Computed values

Within r2SCAN molecular dynamics, a recoiling Ga atom in GaN in P63mc (wurtzite structure, bonded to 4 N, 192-atom cell at 0 K, kicked about 3° off the line of one of its bonds, away from that neighbour, 67° from pointing at a bonded neighbour, 72° from the c axis, on a line that passes 1.3 Å from the Ga atom 4.3 Å ahead, one trajectory after a recoil of 24.8 eV) is found to have a number of gallium vacancies remaining of 1, a number of nitrogen vacancies remaining of 0.00, a number of displaced atoms remaining (interstitial, off-site or antisite) of 2, a number of same-species replacements of 0.00 and a final distance of the primary recoil atom from its original lattice site of 3.9 Å.